DFT results

[r²SCAN molecular dynamics] OH-bearing amorphous Al2O3 in reconstructed form, with OH exchanged for F at 3.6 per nm², recoil ejection of AlF from the surface, AlF incl. shared ligands, outward surface-normal kick, 4 Al-O, 1 F-Al surface bonds, Al 2.39 Å below the top atom, 1.11 nm² cell, 0 K (remark: not checked against measurements; a learned potential made the glass; the threshold for a recoil of one of its atoms alone could be quite different): recoil energy at the ejection threshold = 28.1 eV, ratio of threshold recoil energy to frozen-atom removal energy = 2.04
[r²SCAN molecular dynamics] pristine Si(100) in the p(2×2) buckled-dimer reconstruction after an uptake of 8.5 Cl atoms nm⁻², recoil ejection of Cl from the surface, outermost Cl atom with 1 Cl-Si bond to the surface, recoil along the outward surface normal, 1.18 nm² cell, 0 K (remark: this method missed its lab check on differences between elements' cohesive energies; may be off, as the trajectory didn't conserve energy well): recoil energy threshold for removal of Cl as Cl3Si = 4.30 eV
[r²SCAN molecular dynamics] fluorinated monoclinic HfO2(001), with 7.6 bridging F per nm², recoil ejection of F from the surface, kick 50° from the outward normal at a random open azimuth to the F atom, which has 2 F-Hf bonds to the surface and is outermost, 1.06 nm² cell at 0 K (remark: not checked against measurements; a weaker kick sends it skimming sideways, and might free it in the end): recoil energy at the ejection threshold = 13.6 eV, ratio of threshold recoil energy to frozen-atom removal energy = 1.85
[r²SCAN molecular dynamics] initially clean Ru(10-10) surface with O at a coverage of 1.1 × 10¹⁴ cm⁻², recoil ejection of O from the surface, T = 0 K, cell area A = 0.92 nm², outward recoil ⊥ surface, outermost O bound to 3 substrate Ru atoms (remark: this method missed its lab check on differences between elements' cohesive energies; r2SCAN probably overstates the slab's magnetism): recoil energy at the ejection threshold = 6.10 eV, ratio of threshold recoil energy to frozen-atom removal energy = 1.07
[r²SCAN molecular dynamics] β-Si3N4(0001) with 6.0 NH2 and 6.0 NH per nm², then modified (NH2 replaced by Cl: 0.7 per nm²), recoil ejection of SiCl from the surface, recoil group: whole SiCl, direction: outward normal, Si-N bonds to surface: 3, depth of group's Si below highest atom: 2.30 Å, cell: 1.50 nm², temperature: 0 K (remark: not checked against measurements; a weaker kick already tears the group apart; the threshold for a recoil of one of its atoms alone could be quite different): threshold recoil energy (at which the Si leaves as Si) = 36.4 eV
[r²SCAN molecular dynamics] initially clean Al(110) surface with O at a coverage of 4.4 × 10¹⁴ cm⁻², recoil ejection of AlO from the surface, whole-group outward normal kick of AlO (shared ligands counted), surface bonds 1 Al-Al + 3 Al-O + 1 O-Al, Al depth 0.94 Å below the highest atom, 0.90 nm² cell at 0 K (remark: this method missed its lab check on differences between elements' cohesive energies; the threshold for a recoil of one of its atoms alone could be quite different): recoil energy threshold for removal of Al as Al2O = 11.7 eV